compound  symmetry  system  functional  remark  result
silicon(IV) selenide (SiSe2)  I4/mcm, tetragonal  small hole polaron  r²SCAN+rVV10  no self-trapped carrier was found  stabilisation energy of the self-trapped state 0.00 eV
SrTiN2  P4/nmm, tetragonal  small electron polaron  r2SCAN  no self-trapped carrier was found  stabilisation energy of the self-trapped state 0.00 eV
KSrCoH6  F-43m, cubic  small hole polaron  r2SCAN  -  stabilisation energy of the self-trapped state 0.81 eV; E_t − E_v 1.68 eV; distortion energy E_dist 0.87 eV; migration barrier 0.30 eV
Mg3CdTe4  P-4m2, tetragonal  small electron polaron  r²SCAN+rVV10  no self-trapped carrier was found  stabilisation energy of the self-trapped state 0.00 eV